Task: estimate the r2SCAN result for cubic InP (indium phosphide) (F-43m) (fully relaxed (111)[1-10] shear deformation).
Answer: interatomic distance of the most elongated In-P neighbor pair at 0% applied shear strain 2.558 Å, interatomic distance of the most elongated In-P neighbor pair at 1.4% applied shear strain 2.558 Å, interatomic distance of the most elongated In-P neighbor pair at 3.5% applied shear strain 2.558 Å, interatomic distance of the most elongated In-P neighbor pair at 7% applied shear strain 2.561 Å, interatomic distance of the most elongated In-P neighbor pair at 10.5% applied shear strain 2.566 Å and interatomic distance of the most elongated In-P neighbor pair at 14% applied shear strain 2.573 Å